Computed values

With r2SCAN+rVV10, we obtain for hexagonal Ag2O in P-3m1 (remark: the magnetic order is undecided) a largest atomic moment of 0.24 μB, a magnetisation of 0.10 T, a size of the spin polarisation at Fermi level of 43 % and a lead of parallel spins over the best other order of 3 meV per magnetic atom. Calculations on KBa3O2 in Cmcm with DFT-r2SCAN (remark: the magnetic order is undecided) yield a largest atomic moment of 0.04 μB, a magnetisation of 0.02 T and a size of the spin polarisation at Fermi level of 7 %. With r2SCAN+U, we obtain for NpWO6 in Pc a largest atomic moment of 0.90 μB, a magnetisation of 0.00 T and a lead of parallel spins over the best other order of -8 meV per magnetic atom. With DFT-r2SCAN, we obtain for ScMnRh2 in P4/mmm (remark: the magnetic order is undecided) a largest atomic moment of 4.01 μB, a magnetisation of 0.88 T, a size of the spin polarisation at Fermi level of 4 % and a lead of parallel spins over the best other order of 1 meV per magnetic atom. With DFT-r2SCAN, we obtain for YAl in Cmcm (remark: the magnetic order is undecided) a largest atomic moment of 0.15 μB, a magnetisation of 0.09 T and a size of the spin polarisation at Fermi level of 21 %. Calculations on Mn3Co8Si5 in Pm-3m with DFT-r2SCAN yield a largest atomic moment of 3.19 μB, a magnetisation of 1.15 T, a size of the spin polarisation at Fermi level of 100 % and a lead of parallel spins over the best other order of 90 meV per magnetic atom. With DFT-HSE06, we obtain for GdB3O6 in P-1 (remark: the magnetic order is undecided) a largest atomic moment of 6.87 μB, a magnetisation of 0.00 T and a lead of parallel spins over the best other order of -1 meV per magnetic atom. With SCAN, we obtain for GeRu3O8 in Pmmm a largest atomic moment of 0.94 μB and a magnetisation of 0.00 T. With DFT-r2SCAN, we obtain for LiMgTiF6 in P312 (remark: the magnetic order is undecided) a largest atomic moment of 0.72 μB, a magnetisation of 0.12 T and a lead of parallel spins over the best other order of -1 meV per magnetic atom. Calculations on V2SiSe4 in Pnma with DFT-r2SCAN yield a largest atomic moment of 2.48 μB, a magnetisation of 0.00 T and a lead of parallel spins over the best other order of -8 meV per magnetic atom. Calculations on Li2CrO3 in Cmc21 with r2SCAN+U yield a largest atomic moment of 1.53 μB, a magnetisation of 0.37 T and a lead of parallel spins over the best other order of 1 meV per magnetic atom. Calculations on BeV4Se7S in R3m with DFT-r2SCAN yield a largest atomic moment of 1.48 μB, a magnetisation of 0.28 T and a lead of parallel spins over the best other order of 11 meV per magnetic atom. Calculations on Li2ZnNi2TiO6 in C2/m with DFT-r2SCAN yield a largest atomic moment of 1.62 μB, a magnetisation of 0.00 T and a lead of parallel spins over the best other order of -7 meV per magnetic atom. With DFT-r2SCAN, we obtain for RbCo4Te4 in C2/m a largest atomic moment of 2.11 μB, a magnetisation of 0.00 T, a size of the spin polarisation at Fermi level of 0.00 % and a lead of parallel spins over the best other order of -31 meV per magnetic atom. Calculations on MnGaO3 in Pmma with DFT-r2SCAN yield a largest atomic moment of 3.24 μB, a magnetisation of 0.00 T and a lead of parallel spins over the best other order of -64 meV per magnetic atom. Calculations on Fe2Ga2As2O9 in Pbam with r2SCAN+U yield a largest atomic moment of 3.71 μB, a magnetisation of 0.00 T and a lead of parallel spins over the best other order of -150 meV per magnetic atom. Calculations on Ca2Nb2O6F in I4_122 with DFT-r2SCAN yield a largest atomic moment of 0.25 μB, a magnetisation of 0.08 T and a size of the spin polarisation at Fermi level of 100 %. With r2SCAN+U, we obtain for CuPdO2 in Pmna a largest atomic moment of 0.64 μB, a magnetisation of 0.00 T and a lead of parallel spins over the best other order of -32 meV per magnetic atom. Calculations on NaFe2Rh3O8 in P4_332 with r2SCAN+U yield a largest atomic moment of 3.72 μB, a magnetisation of 0.00 T and a lead of parallel spins over the best other order of -24 meV per magnetic atom. With r2SCAN+U, we obtain for CuPtO3 in C2/m a largest atomic moment of 0.69 μB, a magnetisation of 0.00 T and a lead of parallel spins over the best other order of -7 meV per magnetic atom. With DFT-r2SCAN, we obtain for HfTiCoCu in F-43m a largest atomic moment of 1.55 μB, a magnetisation of 0.02 T and a size of the spin polarisation at Fermi level of 26 %. With r2SCAN+U, we obtain for Hg2CoMoO6 in P-1 a largest atomic moment of 2.54 μB, a magnetisation of 0.00 T and a lead of parallel spins over the best other order of -4 meV per magnetic atom. Calculations on Rh2MnGa in Fm-3m with DFT-r2SCAN yield a largest atomic moment of 3.86 μB, a magnetisation of 0.00 T, a size of the spin polarisation at Fermi level of 0.00 % and a lead of parallel spins over the best other order of -31 meV per magnetic atom. Calculations on Bi5Al2O12 in C2/m with DFT-r2SCAN (remark: the magnetic order is undecided) yield a largest atomic moment of 0.10 μB, a magnetisation of 0.05 T, a size of the spin polarisation at Fermi level of 72 % and a lead of parallel spins over the best other order of 2 meV per magnetic atom.